First-principles data

Calculations on an O atom (bonded to 4 In; 2.91 Å from the defect) at interstitial H (charge +1; as a hydroxyl; nearest metals In at 2.5 Å, In at 2.7 Å, Ga at 2.7 Å, In at 2.8 Å and In at 2.9 Å) in amorphous InGaZnO_x (In/Ga/Zn molar ratio 10/1/1) with HSE06 on r²SCAN geometries (remark: such values missed their lab check; a learned potential made the glass; includes a lasting rearrangement of the glass) yield a nuclear quadrupole coupling constant C_Q of ¹⁷O of 1.74 MHz.
Calculations on an O atom (bonded to 2 Ga and 1 Zn at 1.81 to 1.96 Å) (the lower in coupling of 2 such) in amorphous InGaZnO4 of low density (4.75 g/cm³) (defect-free, quenched sample 5) with r²SCAN with semicore states (remark: such values missed their lab check; a learned potential made the glass; the sign means little, as η is near 1) yield a nuclear quadrupole coupling constant C_Q of ¹⁷O of 4.94 MHz.
Calculations on an O atom (bonded to 1 In and 3 Zn at 1.92 to 2.35 Å) in amorphous oxide of In and Zn in the atomic ratio 1:1 (pristine, quenched model 2) with HSE06 on r²SCAN geometries (remark: such values missed their lab check; a learned potential made the glass) yield a nuclear quadrupole coupling constant C_Q of ¹⁷O of 3.87 MHz.
With r²SCAN with semicore states, we obtain for an O atom (bonded to 1 In and 2 Ga at 1.87 to 2.24 Å) in amorphous InGaZnO_x (In/Ga/Zn molar ratio 1/4/1) (pristine, quenched model 2) (remark: such values missed their lab check; a learned potential made the glass) a nuclear quadrupole coupling constant C_Q of ¹⁷O of 4.71 MHz.
Calculations on an O atom (bonded to 3 Ga and 1 Zn; to 2 Ga and 1 Zn without the defect; 2.48 Å from the defect) at an O vacancy holding two H (charge 0; as two H on metals; the missing O was bonded to 1 In, 1 Ga and 2 Zn; nearest metals In at 1.9 Å, Ga at 2.0 Å, Zn at 2.1 Å, Zn at 2.2 Å and Zn at 3.6 Å) in amorphous InGaZnO_x (In/Ga/Zn molar ratio 2/1/1) with HSE06 on r²SCAN geometries (remark: such values missed their lab check; a learned potential made the glass) yield a nuclear quadrupole coupling constant C_Q of ¹⁷O of 3.99 MHz.
With HSE06 on r²SCAN geometries, we obtain for an O atom (bonded to 3 In and 1 Zn; 3.33 Å from the defect) at an O vacancy (charge 0; the missing O was bonded to 4 In; nearest metals In at 1.7 Å, In at 1.9 Å, In at 2.4 Å, In at 2.7 Å and In at 3.5 Å) in amorphous InGaZnO_x (In/Ga/Zn molar ratio 4/1/1) (remark: such values missed their lab check; a learned potential made the glass; the sign means little, as η is near 1) a nuclear quadrupole coupling constant C_Q of ¹⁷O of 1.59 MHz.
Calculations on an O atom (bonded to 2 Ga and 1 Zn; 2.97 Å from the defect) at an O vacancy holding one H (charge +1; as H on metal; the missing O was bonded to 2 Ga and 1 Zn; nearest metals Ga at 1.7 Å, Ga at 1.9 Å, Zn at 2.0 Å, In at 3.2 Å and Zn at 3.4 Å) in amorphous In-Ga-Zn oxide (In:Ga:Zn = 1:1:2) with HSE06 on r²SCAN geometries (remark: such values missed their lab check; a learned potential made the glass) yield a nuclear quadrupole coupling constant C_Q of ¹⁷O of 4.86 MHz.
Calculations on an O atom (bonded to 1 In and 3 Zn; 3.05 Å from the defect) at an O vacancy holding one H (charge +1; as H on metal; the missing O was bonded to 2 In, 1 Ga and 1 Zn; nearest metals Ga at 2.0 Å, In at 2.3 Å, In at 2.5 Å, Zn at 2.5 Å and In at 3.4 Å) in amorphous InGaZnO_x (In/Ga/Zn molar ratio 5/1/3) with LAK on r²SCAN geometries (remark: such values missed their lab check; a learned potential made the glass) yield a nuclear quadrupole coupling constant C_Q of ¹⁷O of 1.34 MHz.
With r²SCAN with semicore states, we obtain for an O atom (bonded to 2 Ga and 2 Zn at 1.84 to 2.15 Å) in amorphous oxide of Ga and Zn in the atomic ratio 2:1 (pristine, quenched model 2) (remark: such values missed their lab check; a learned potential made the glass) a nuclear quadrupole coupling constant C_Q of ¹⁷O of 2.84 MHz.
Calculations on an O atom (bonded to 3 In; 3.52 Å from the defect) at an O vacancy (charge 0; the missing O was bonded to 3 In and 1 Ga; nearest metals In at 2.1 Å, In at 2.1 Å, Ga at 2.2 Å, In at 2.4 Å and In at 2.6 Å) in amorphous InGaZnO_x (In/Ga/Zn molar ratio 3/1/1) with HSE06 on r²SCAN geometries (remark: such values missed their lab check; a learned potential made the glass; it may ionize in a larger cell) yield a nuclear quadrupole coupling constant C_Q of ¹⁷O of 5.27 MHz.
Calculations on an O atom (bonded to 3 In and 1 Ga; 2.62 Å from the defect) at an O vacancy (charge 0; the missing O was bonded to 1 In and 2 Ga; nearest metals Ga at 2.0 Å, In at 2.0 Å, Ga at 2.7 Å, Ga at 3.2 Å and In at 3.5 Å) in amorphous oxide of In and Ga in the atomic ratio 3:1 with HSE06 on r²SCAN geometries (remark: such values missed their lab check; a learned potential made the glass) yield a nuclear quadrupole coupling constant C_Q of ¹⁷O of 3.29 MHz.
With LAK on r²SCAN geometries, we obtain for an O atom (bonded to 2 In and 2 Zn; 3.77 Å from the defect) at interstitial H (charge -1; as a hydroxyl; nearest metals In at 2.3 Å, Zn at 2.3 Å, In at 2.4 Å, In at 2.5 Å and In at 2.9 Å) in amorphous oxide of In and Zn in the atomic ratio 2:1 (remark: such values missed their lab check; a learned potential made the glass; it may ionize in a larger cell; metals trap two of the electrons, and in HSE06 such forms are almost never as stable as charge +1; includes a lasting rearrangement of the glass) a nuclear quadrupole coupling constant C_Q of ¹⁷O of -2.51 MHz.
Calculations on an O atom (bonded to 2 In and 1 Zn; 3.94 Å from the defect) at an O vacancy (charge 0; the missing O was bonded to 1 In, 2 Ga and 1 Zn; nearest metals In at 1.7 Å, Ga at 2.0 Å, Zn at 2.1 Å, Ga at 2.2 Å and In at 3.7 Å) in amorphous InGaZnO_x (In/Ga/Zn molar ratio 3/1/2) with HSE06 on r²SCAN geometries (remark: such values missed their lab check; a learned potential made the glass; it may ionize in a larger cell) yield a nuclear quadrupole coupling constant C_Q of ¹⁷O of 4.53 MHz.
Calculations on an O atom (bonded to 2 Ga; 3.07 Å from the defect) at an O vacancy holding one H (charge +1; as H on metal; the missing O was bonded to 4 Ga; nearest metals Ga at 1.8 Å, Ga at 2.1 Å, Ga at 2.2 Å, Ga at 2.3 Å and Ga at 3.4 Å) in Ga2O3 with an amorphous structure with HSE06 on r²SCAN geometries (remark: such values missed their lab check; a learned potential made the glass) yield a nuclear quadrupole coupling constant C_Q of ¹⁷O of 4.92 MHz.
With HSE06 on r²SCAN geometries, we obtain for an O atom (bonded to 1 In and 3 Zn; 3.27 Å from the defect) at an O vacancy holding one H (charge +1; as H on metal; the missing O was bonded to 1 In and 2 Zn; nearest metals Zn at 1.9 Å, In at 2.1 Å, Zn at 2.4 Å, Zn at 3.0 Å and Zn at 3.0 Å) in amorphous InGaZnO_x (In/Ga/Zn molar ratio 1/3/6) (remark: such values missed their lab check; a learned potential made the glass) a nuclear quadrupole coupling constant C_Q of ¹⁷O of 1.92 MHz.
With r²SCAN with semicore states, we obtain for an O atom (bonded to 1 In and 3 Zn at 1.97 to 2.12 Å) in amorphous oxide of In and Zn in the atomic ratio 1:2 (pristine, quenched model 1) (remark: such values missed their lab check; a learned potential made the glass) a nuclear quadrupole coupling constant C_Q of ¹⁷O of -1.80 MHz.
Calculations on an O atom (bonded to 1 In, 1 Ga and 2 Zn; 3.84 Å from the defect) at interstitial H (charge +1; as a hydroxyl; nearest metals Ga at 2.3 Å, Zn at 2.7 Å, In at 2.7 Å, Ga at 2.9 Å and In at 2.9 Å) in amorphous InGaZnO_x (In/Ga/Zn molar ratio 1/3/2) with LAK on r²SCAN geometries (remark: such values missed their lab check; a learned potential made the glass) yield a nuclear quadrupole coupling constant C_Q of ¹⁷O of 0.87 MHz.
With r2SCAN meta-GGA, we obtain for an O atom (bonded to 4 Zn; 3.38 Å from the defect) at an O vacancy holding one H (charge +1; as H on metal; the missing O was bonded to 2 In and 2 Zn; nearest metals Zn at 2.0 Å, In at 2.3 Å, Zn at 2.4 Å, In at 2.5 Å and Zn at 2.9 Å) in amorphous InGaZnO_x (In/Ga/Zn molar ratio 5/1/6) (remark: such values missed their lab check; a learned potential made the glass) a nuclear quadrupole coupling constant C_Q of ¹⁷O of -3.43 MHz and an asymmetry parameter η of the electric field gradient tensor of 0.57.
With r2SCAN meta-GGA, we obtain for an O atom (bonded to 3 Ga; 3.41 Å from the defect) at interstitial H (charge -1; as H on metal; nearest metals Ga at 1.5 Å, Ga at 2.8 Å, Ga at 3.1 Å, Ga at 3.3 Å and In at 3.4 Å) in amorphous oxide of In and Ga in the atomic ratio 1:5 (remark: such values missed their lab check; a learned potential made the glass; usually not the lowest form at this charge) a nuclear quadrupole coupling constant C_Q of ¹⁷O of 3.67 MHz and an asymmetry parameter η of the electric field gradient tensor of 0.64.
With r2SCAN meta-GGA, we obtain for an O atom (bonded to 2 In and 1 Zn; 3.16 Å from the defect) at an O vacancy (charge 0; the missing O was bonded to 4 Zn; nearest metals Zn at 1.7 Å, Zn at 1.8 Å, Zn at 2.0 Å, Zn at 2.1 Å and Zn at 2.8 Å) in amorphous InGaZnO_x (In/Ga/Zn molar ratio 1/1/4) (remark: such values missed their lab check; a learned potential made the glass) a nuclear quadrupole coupling constant C_Q of ¹⁷O of 3.43 MHz and an asymmetry parameter η of the electric field gradient tensor of 0.35.
Calculations on an O atom (bonded to 1 In and 3 Zn at 1.96 to 2.10 Å) in amorphous In-Zn oxide (In:Zn = 1:3) (defect-free, quenched sample 3) with r2SCAN meta-GGA (remark: such values missed their lab check; a learned potential made the glass) yield a nuclear quadrupole coupling constant C_Q of ¹⁷O of 1.53 MHz and an asymmetry parameter η of the electric field gradient tensor of 0.34.
Calculations on an O atom (bonded to 2 Ga and 1 Zn; 3.51 Å from the defect) at interstitial H (charge -1; as H on metal; nearest metals Ga at 1.6 Å, Ga at 2.2 Å, Ga at 3.0 Å, Zn at 3.1 Å and Zn at 3.3 Å) in amorphous oxide of Ga and Zn in the atomic ratio 1:1 with r2SCAN meta-GGA (remark: such values missed their lab check; a learned potential made the glass; usually not the lowest form at this charge) yield a nuclear quadrupole coupling constant C_Q of ¹⁷O of 4.93 MHz and an asymmetry parameter η of the electric field gradient tensor of 0.58.
Calculations on an O atom (bonded to 1 In, 1 Ga and 2 Zn; 3.54 Å from the defect) at interstitial H (charge -1; as a hydroxyl; nearest metals Zn at 2.4 Å, Zn at 2.6 Å, Ga at 2.7 Å, In at 2.8 Å and In at 2.8 Å) in amorphous InGaZnO_x (In/Ga/Zn molar ratio 4/2/3) with r2SCAN meta-GGA (remark: such values missed their lab check; a learned potential made the glass; metals trap two of the electrons, and in HSE06 such forms are almost never as stable as charge +1) yield a nuclear quadrupole coupling constant C_Q of ¹⁷O of -2.71 MHz and an asymmetry parameter η of the electric field gradient tensor of 0.60.
With LAK on r²SCAN geometries, we obtain for an O atom (bonded to 1 In, 1 Ga and 1 Zn; 3.95 Å from the defect) at interstitial H (charge +1; as a hydroxyl; nearest metals Ga at 2.4 Å, Ga at 2.7 Å, In at 2.8 Å, Ga at 3.1 Å and Ga at 3.4 Å) in amorphous In-Ga-Zn oxide (In:Ga:Zn = 3:2:1) (remark: such values missed their lab check; a learned potential made the glass) a nuclear quadrupole coupling constant C_Q of ¹⁷O of 4.57 MHz.
With HSE06 on r²SCAN geometries, we obtain for an O atom (bonded to 1 In, 1 Ga and 2 Zn; 3.12 Å from the defect) at interstitial H (charge -1; as a hydroxyl; nearest metals Ga at 2.5 Å, Ga at 2.6 Å, Zn at 2.7 Å, Zn at 2.7 Å and Zn at 3.0 Å) in amorphous InGaZnO_x (In/Ga/Zn molar ratio 2/1/2) (remark: such values missed their lab check; a learned potential made the glass; it may ionize in a larger cell; metals trap two of the electrons, and in HSE06 such forms are almost never as stable as charge +1; includes a lasting rearrangement of the glass) a nuclear quadrupole coupling constant C_Q of ¹⁷O of 1.55 MHz.
Calculations on an O atom (bonded to 1 In and 3 Zn; 3.25 Å from the defect) at an O vacancy holding one H (charge +1; as H on metal; the missing O was bonded to 4 Zn; nearest metals Zn at 2.0 Å, Zn at 2.1 Å, Zn at 2.2 Å, Zn at 2.6 Å and Zn at 3.6 Å) in amorphous oxide of In and Zn in the atomic ratio 1:5 with LAK on r²SCAN geometries (remark: such values missed their lab check; a learned potential made the glass; includes a lasting rearrangement of the glass) yield a nuclear quadrupole coupling constant C_Q of ¹⁷O of 3.14 MHz.
With r2SCAN meta-GGA, we obtain for an O atom (bonded to 1 In and 2 Ga; 3.33 Å from the defect) at interstitial H (charge -1; as a hydroxyl; nearest metals Ga at 2.5 Å, In at 2.6 Å, In at 2.8 Å, In at 2.9 Å and In at 3.0 Å) in amorphous In-Ga oxide (In:Ga = 1:1) (remark: such values missed their lab check; a learned potential made the glass; metals trap two of the electrons, and in HSE06 such forms are almost never as stable as charge +1; includes a lasting rearrangement of the glass) a nuclear quadrupole coupling constant C_Q of ¹⁷O of 5.63 MHz and an asymmetry parameter η of the electric field gradient tensor of 0.20.
Calculations on an O atom (bonded to 1 In, 1 Ga and 1 Zn; 3.51 Å from the defect) at interstitial H (charge +1; as a hydroxyl; nearest metals In at 2.3 Å, Ga at 2.6 Å, In at 2.6 Å, In at 2.7 Å and Ga at 2.9 Å) in amorphous InGaZnO_x (In/Ga/Zn molar ratio 2/2/1) with LAK on r²SCAN geometries (remark: such values missed their lab check; a learned potential made the glass) yield a nuclear quadrupole coupling constant C_Q of ¹⁷O of 5.32 MHz.
Calculations on an O atom (bonded to 1 Ga and 2 Zn; 2.72 Å from the defect) at an O vacancy holding one H (charge +1; as H on metal; the missing O was bonded to 2 Ga and 2 Zn; nearest metals Ga at 1.7 Å, Zn at 2.5 Å, Zn at 2.7 Å, Zn at 3.4 Å and Ga at 3.6 Å) in amorphous Ga-Zn oxide (Ga:Zn = 1:2) with LAK on r²SCAN geometries (remark: such values missed their lab check; a learned potential made the glass; includes a lasting rearrangement of the glass) yield a nuclear quadrupole coupling constant C_Q of ¹⁷O of 4.77 MHz.